Computed values

With PBEsol, we obtain for ordered Co3Si0.5Ge1.5 [Cm] (-3.6% uniaxial strain along [001], other dimensions held) an electronic density of states near the Fermi level (within about 0.2 eV) of 0.419 states/eV per atom, a strain energy of 17.45 meV per atom and an applied uniaxial stress (σ > 0 for tension) of -13.30 GPa. Calculations on Mo4CoNi3Si4 [Pm] (on the lattice of Ti4CoNi3Si4) with mBEEF yield an electronic density of states near the Fermi level (within about 0.4 eV) of 0.733 states/eV per atom. With r2SCAN+rVV10, we obtain for TiMo2S6 [P-31m] a ΔEf of -1.0 eV/atom. With r2SCAN, we obtain for Cu2HgSnSe2S2 [Fmm2] (-1.6% biaxial strain in the (001) plane) a distance from Cu to its farthest first-shell neighbor of 2.426 Å and a strain perpendicular to the (001) plane of 2.121 %.